{"compound": "BiInSb2Se2Te4", "space_group": "Pm", "method": "r²SCAN", "remark": "doubtful: it includes the strain energy of another functional's geometry", "enthalpy of mixing ΔH_mix from the Pm end members BiSbSeTe2 and InSbSeTe2 [meV/atom]": 2.872}